Computed values

| crystal | space group | method | remark | ΔEf [eV/atom] |
|---|---|---|---|---|
| CuFeOS | #6 | BLYP | doubtful: it includes the strain energy of another functional's geometry | -0.55 |